Computed values

crystal  space group  case  theory  result  experiment
TcAl₂  #63  -  DFT (r2SCAN)  magnetic moment per atom 0.00 μB per atom  -
LiCuTe  #216  -  DFT (r2SCAN)  magnetic moment per atom 0.00 μB per atom  -
Cs₂HgHfO₄  #123  -  DFT (r2SCAN)  theoretical smallest direct gap 2.01 eV  -
K3NiO2  P42/mnm  -  DFT (r2SCAN)  crystal density 2.74 g cm⁻³; energy above the convex hull of competing phases -25 meV atom⁻¹; cohesive energy 3.31 eV/atom  -
LiPF₆  #132  -  DFT (r2SCAN)  volume per atom 10.4 A^3/atom  -
SbO₂F  #36  -  r2SCAN+rVV10  energy above the convex hull of competing phases 32 meV atom⁻¹  -
Be₃BrF₅  #1  -  DFT (r2SCAN)  crystal density 2.62 g cm⁻³; energy above the convex hull of competing phases 35 meV atom⁻¹  -
Ga-jadeite (NaGaSi₂O₆)  -  -  DFT (r2SCAN)  ΔHf -2.69 eV/atom  -
CrFeAlB₂  #63  -  DFT (r2SCAN)  crystal density 5.62 g cm⁻³; energy above the convex hull of competing phases 13 meV atom⁻¹; cohesive energy 5.16 eV/atom; electronic DOS g(EF) 0.18 per eV per atom  -
SrCu₂Sb₂  #129  -  DFT (r2SCAN)  modulus of rigidity (G) 21 GPa; E 57 GPa  -
BaHfSe3  Pnma  -  r2SCAN+D3  ΔHf -1.92 eV/atom  -
SrV₂O₆  #12  -  r2SCAN+rVV10  ΔHf -2.83 eV/atom  -
LiInSe₂  #115  -  hybrid DFT (HSE06)  theoretical smallest direct gap 2.16 eV  LiInSe2 (orthorhombic, Pna21): band gap 2.86 eV (direct)
CsScSe₂  #166  -  DFT (r2SCAN)  crystal density 4.76 g cm⁻³; cohesive energy 4.28 eV/atom  -
Ba₂MnSiN₅  #9  -  DFT (r2SCAN)  volume per atom 15.3 A^3/atom  -
orthorhombic K₃SbS₄  -  -  DFT (PBE)  crystal density 2.48 g cm⁻³; energy above the convex hull of competing phases -18 meV atom⁻¹; cohesive energy 3.09 eV/atom  -
RbBaAlF₆  #216  start: r²SCAN  GW (G₀W₀@r2SCAN)  theoretical VBM–CBM gap 12.49 eV  -
EuRhIn₂  #63  -  DFT (r2SCAN)  crystal density 8.79 g cm⁻³; energy above the convex hull of competing phases -37 meV atom⁻¹; cohesive energy 3.76 eV/atom; electronic DOS g(EF) 0.70 per eV per atom  -
CaGa₂Se₄  #82  -  r2SCAN+D3  magnetic moment per atom 0.00 μB per atom  -
EuRhPd  #91  -  DFT (r2SCAN)  magnetic moment per atom 2.23 μB per atom  -
BaRu₂Ge₂  #70  -  DFT (r2SCAN)  crystal density 7.46 g cm⁻³; energy above the convex hull of competing phases -142 meV atom⁻¹; cohesive energy 5.02 eV/atom; electronic DOS g(EF) 0.27 per eV per atom  -
Y₃C₂Cl  #164  -  DFT (r2SCAN)  theoretical smallest direct gap 0.50 eV  -
CsLaSe2  R-3m  -  r2SCAN+rVV10  crystal density 4.99 g cm⁻³; energy above the convex hull of competing phases -126 meV atom⁻¹; cohesive energy 4.70 eV/atom  -
Li₅Te₂I  #156  -  HSEsol  theoretical VBM–CBM gap 3.19 eV  -